Computed values

| Crystal | Space group | Case | Functional | Result |
|---|---|---|---|---|
| CoAl3 | P-1, no. 2 | neutral vacancy on the Al sublattice (site 5 of 7), 32-atom cell | DFT (r2SCAN) | near-Fermi-level density of states (DOS, window half-width ≈ 0.4 eV) 0.355 states/eV per atom |
| ScPt12Sn3 | P4/mmm, no. 123 | neutral vacancy on the Pt sublattice (site 5 of 5), 32-atom cell | r²SCAN+D3(BJ)-ATM | near-Fermi-level density of states (DOS, window half-width ≈ 0.4 eV) 0.415 states/eV per atom |
| Ti4AlC3 | P63/mmc | Ni substituting for Al, 25% Ni | hybrid DFT (HSE06) | near-Fermi-level density of states (DOS, window half-width ≈ 0.4 eV) 0.230 states/eV per atom |
| YbPtSb | F-43m | neutral Pt vacancy, 24-atom cell | DFT (PBEsol) | near-Fermi-level density of states (DOS, window half-width ≈ 0.4 eV) 5.583 states/eV per atom |
| Hf4ZnInN2 | P-6m2, no. 187 | neutral Hf on the In site, 32-atom cell | DFT (PBEsol) | near-Fermi-level density of states (DOS, window half-width ≈ 0.4 eV) 0.450 states/eV per atom |
| Ru2O5 | C2/m, no. 12 | - | hybrid DFT (HSE06) | near-Fermi-level density of states (DOS, window half-width ≈ 0.4 eV) 0.218 states/eV per atom |
| half-Heusler ErNiSb | F-43m | - | hybrid DFT (HSE06) | near-Fermi-level density of states (DOS, window half-width ≈ 0.4 eV) 0.032 states/eV per atom; spin polarization near the Fermi level 4.98 %; largest single-site spin moment (m_max) 3.016 μ_B |
| SrMgPd2Ga | I-4m2, no. 119 | neutral vacancy on the Pd sublattice, 25-atom cell | DFT (PBEsol) | near-Fermi-level density of states (DOS, window half-width ≈ 0.4 eV) 0.472 states/eV per atom |
| Mg3Rh2PdIn3 | P-62m, no. 189 | neutral Pd on the In site, 27-atom cell | DFT (PBEsol) | near-Fermi-level density of states (DOS, window half-width ≈ 0.4 eV) 0.467 states/eV per atom |
| Pd2F5 | P-1, no. 2 | - | DFT (PBEsol) | near-Fermi-level density of states (DOS, window half-width ≈ 0.4 eV) 0.497 states/eV per atom |
| Y4PtIn3 | P4/mmm | Ag substituting for Pt, 1 in 4 | r²SCAN+SOC | near-Fermi-level density of states (DOS, window half-width ≈ 0.4 eV) 0.550 states/eV per atom |
| Sr2Pt4NiGa3 | P-4m2, no. 115 | neutral vacancy on the Ga sublattice (5-fold site), 30-atom cell | DFT (PBEsol) | near-Fermi-level density of states (DOS, window half-width ≈ 0.4 eV) 0.526 states/eV per atom |
| Nb3Mo13 | Pm-3m, no. 221 | - | vdW-DF2 | near-Fermi-level density of states (DOS, window half-width ≈ 0.4 eV) 0.546 states/eV per atom |
| Be12Fe | I4/mmm, no. 139 | neutral vacancy on the Fe sublattice, 52-atom cell | r²SCAN+rVV10 | near-Fermi-level density of states (DOS, window half-width ≈ 0.4 eV) 0.169 states/eV per atom |
| LaNiGe3 | I4mm | Al substituting for Ge (5-fold site), 1 in 15 | DFT (r2SCAN) | near-Fermi-level density of states (DOS, window half-width ≈ 0.4 eV) 0.285 states/eV per atom |
| L12 Pt3Sn | Pm-3m | - | WC | near-Fermi-level density of states (DOS, window half-width ≈ 0.4 eV) 0.344 states/eV per atom |
| ordered PtS0.5Se1.5 | P3m1, no. 156 | Br substitutional on Se (site 1 of 3), 16.7% Br | r²SCAN+rVV10 | near-Fermi-level density of states (DOS, window half-width ≈ 0.4 eV) 0.334 states/eV per atom |
| Pd14CuBi | Amm2, no. 38 | - | rev-vdW-DF2 | near-Fermi-level density of states (DOS, window half-width ≈ 0.4 eV) 1.355 states/eV per atom |
| FeCo2Ge2 | Pmma | - | hybrid DFT (HSE06) | near-Fermi-level density of states (DOS, window half-width ≈ 0.4 eV) 0.253 states/eV per atom; spin polarization near the Fermi level -0.17 %; largest single-site spin moment (m_max) 3.145 μ_B |
| InAu2Sb | P4/mmm, no. 123 | - | DFT (PBEsol) | near-Fermi-level density of states (DOS, window half-width ≈ 0.4 eV) 0.399 states/eV per atom |
| ordered Zr2.5Ti2.5Ge3 | Amm2, no. 38 | - | HISS | near-Fermi-level density of states (DOS, window half-width ≈ 0.4 eV) 0.371 states/eV per atom |
| Mg14YSc | P4/mmm, no. 123 | In substitutional on Mg (next to 8 Mg), 7.14% In | r²SCAN+SOC | near-Fermi-level density of states (DOS, window half-width ≈ 0.4 eV) 0.474 states/eV per atom |
| TaNb2MoSe8 | Pmm2, no. 25 | neutral Mo on the Se site (site 4 of 4), 24-atom cell | rev-vdW-DF2 | near-Fermi-level density of states (DOS, window half-width ≈ 0.4 eV) 0.516 states/eV per atom |
| NbSe2 (niobium(IV) selenide) | Cm, no. 8 | - | r²SCAN+D3(BJ)-ATM | near-Fermi-level density of states (DOS, window half-width ≈ 0.4 eV) 0.714 states/eV per atom |
| Nb3Te4 | P63/m | Cd substituting for Nb, 1 in 18 | r²SCAN-L | near-Fermi-level density of states (DOS, window half-width ≈ 0.4 eV) 0.418 states/eV per atom |
| Zr6Ni2LiCu3Al6 | P-6, no. 174 | - | DFT (PBEsol) | near-Fermi-level density of states (DOS, window half-width ≈ 0.4 eV) 0.602 states/eV per atom; excess enthalpy over a mechanical mixture of P-62m Zr3NiCu2Al3 and P-62m Zr3NiLi2Al3 2.480 meV per atom |
| Hf2Pd9Bi | P4/mmm, no. 123 | neutral Bi on the Pd site (site 1 of 4), 24-atom cell | hybrid DFT (HSE06) | near-Fermi-level density of states (DOS, window half-width ≈ 0.4 eV) 0.243 states/eV per atom |
| Fe2Al3Si | Fd-3m | Co substituting for Si, 1 in 4 | DFT (PBEsol) | near-Fermi-level density of states (DOS, window half-width ≈ 0.4 eV) 0.741 states/eV per atom; spin polarization near the Fermi level -12.79 %; total spin moment m_s of the cell 2.087 μ_B; largest single-site spin moment (m_max) 0.880 μ_B |
| CrCo2Ge | Cmmm, no. 65 | - | DFT (r2SCAN) | near-Fermi-level density of states (DOS, window half-width ≈ 0.4 eV) 0.631 states/eV per atom; spin polarization near the Fermi level 66.89 %; largest single-site spin moment (m_max) 2.146 μ_B |
| Mg3Ag2Ga9 | C2/m, no. 12 | Pb substitutional on Ag, 1 in 4 | r²SCAN-L | near-Fermi-level density of states (DOS, window half-width ≈ 0.4 eV) 0.339 states/eV per atom |
| Cs2NbClI5 | I4mm, no. 107 | neutral vacancy on the I sublattice (site 2 of 2), 36-atom cell | DFT (PBEsol) | near-Fermi-level density of states (DOS, window half-width ≈ 0.4 eV) 0.765 states/eV per atom |
| Sc6As2SeS3 | C2, no. 5 | - | r²SCAN+rVV10 | near-Fermi-level density of states (DOS, window half-width ≈ 0.4 eV) 0.439 states/eV per atom |